Simulation summary

| Compound | Space group | System | Method | Remark | Result |
|---|---|---|---|---|---|
| MoNb2AlC3 | R3m | - | OFR2 | - | theoretical electronic band gap 0.00 eV |
| LaGa2 | P6/mmm | -3.6% biaxial strain in the (11-20) plane, other dimensions held | r²SCAN | - | electronic density of states near the Fermi level (within about 0.2 eV) 0.462 states/eV per atom; mean magnitude of the group velocity on the Fermi surface 5.107 10⁵ m/s; strain energy Es 38.62 meV/atom; avg. in-plane stress (+ = tension) -7.664 GPa |
| CaIn₂Te₄ | I422 | (001)-plane biaxial strain: -3% | HSEsol | - | theoretical minimum direct energy gap 1.562 eV |
| Mg₂CdZnO₄ | P3m1 | - | GGA-PBEsol | doubtful | static dielectric constant 8.5 |
| La₄MoSbSe₂ | P2/m | - | r²SCAN | - | atomic volume 31.0 A^3/atom |
| Cu₂MnSn | Fm-3m | up-up-down-down antiferromagnetic order | TM | doubtful | relative total energy (ferromagnetic start = 0) 77.65 meV per Mn atom |
| CdHgOTe | P-4 | (001)-plane biaxial strain: +0.75% | r²SCAN | - | strain along the (001) plane normal -1.211 % |
| C6H8N8O8 | C2/m | at 1.5 GPa | rVV10 | - | hole effective mass (harmonic mean over directions) 1.162 m_0 |
| Hf₅ZrO₂ | C2 | - | SevenNet-0 (machine-learned potential) | - | atomic volume 17.4 A^3/atom |
| C₁₂H₁₆CdN₂S₈ | C2/m | biaxially strained by +1.6% in the (010) plane, cell otherwise fixed | DSH | - | theoretical minimum direct energy gap 3.726 eV |
| FePt2Ni4 | C2/m | - | HSE | - | total magnetic moment per atom 1.06 μB per atom |
| Ga3BN2P2 | Pm | - | GGA-PBEsol | - | atomic volume 14.1 A^3/atom |
| Ti₄Al₃ | P6/mmm | - | DFT-LDA | doubtful: it includes the strain energy of another functional's geometry | E_f -0.36 eV/atom |
| In₂Al₄N₃As₃ | P3m1 | - | PET-OMat-S (machine-learned potential) | - | lowest optical phonon frequency at Γ (imaginary shown as negative) 33.98 1/cm |
| Ti5Pb4 | I4/mmm | on the lattice of Ti5In4 | r²SCAN | - | total magnetic moment per atom 0.10 μB per atom |
| Ba₂MnZn₂As₂O₂ | I4/mmm | AFM stacking of FM (001) layers | r²SCAN | doubtful: it includes the strain energy of another functional's geometry | energy referenced to the solution from a ferromagnetic initial guess -1.29 meV per Mn atom |